First-principles data

Within r2SCAN+U, TiRuO4 (P21/c) is found to have a largest atomic magnetic moment of 0.98 μ_B, a spontaneous magnetization of 0.00 T and a FM stabilisation energy against the most favourable competing order of -166.4 meV per magnetic atom.